Simulation summary

We ran r²SCAN on 3R-TaSe2 in R3m (+1.5% shear strain between [1-100] and [11-20]) and found that its density of states within about 0.2 eV of the Fermi level is 0.762 states/eV per atom and its mean Fermi velocity is 2.743 10⁵ m/s.
When orthorhombic TaRhPt in Imm2 is calculated with MS-PBEl, the density of states within about 0.2 eV of the Fermi level is 0.663 states/eV per atom and the mean Fermi velocity is 4.706 10⁵ m/s.
We ran vdW-DF-cx on rhombohedral CuGeAsSe in R3m and found that its density of states within about 0.2 eV of the Fermi level is 0.169 states/eV per atom and its mean Fermi velocity is 4.088 10⁵ m/s.
We ran PBEsol on BaCuAs2 in R-3m and found that its density of states within about 0.2 eV of the Fermi level is 0.574 states/eV per atom, its Drude plasma energy (mean over directions) is 4.922 eV, its Drude plasma energy (in the basal plane) is 5.531 eV, its Drude plasma energy (along c) is 3.393 eV, its resistivity times mean free path, ρλ (mean over directions) is 13.11 10⁻¹⁶ Ω m² and its resistivity times mean free path, ρλ (in the basal plane) is 10.79 10⁻¹⁶ Ω m².